{"formula": "hexagonal Bi2Gd3MnPb3", "sg": "P63/mcm, #193", "xc": "PBE+U", "formation energy from the elements [eV atom⁻¹]": -0.33}
{"formula": "orthorhombic Ga8Y3", "sg": "Immm, #71", "xc": "PET-OMat-S (machine-learned potential)", "formation energy from the elements [eV atom⁻¹]": -0.53}
{"formula": "wurtzite Si0.5Ge0.5", "sg": "P63mc, #186", "xc": "PBE", "formation energy from the elements [eV atom⁻¹]": 0.05}
{"formula": "α-PbO2-type germanium(IV) oxide", "sg": "Pbcn, #60", "lab value": "GeO2 (phase not stated): formation enthalpy = -536.8 kJ/mol, or -1.855 eV/atom (298 K)", "xc": "rSCAN", "remark": "doubtful: it includes the strain energy of another functional's geometry", "formation energy from the elements [eV atom⁻¹]": -1.79}